Simulation summary

Task: estimate the DFT-PBE result for NiBe2B2 [P4/mbm].
Answer: formation energy -0.07 eV per atom

Task: estimate the r2SCAN+rVV10, from the elastic constants result for cubic caesium dichloroiodide [Pa-3, no. 205].
Answer: longitudinal sound speed of a polycrystal 1.99 km/s, shear sound speed of a polycrystal 0.83 km/s and Debye temperature from the elastic constants 79 K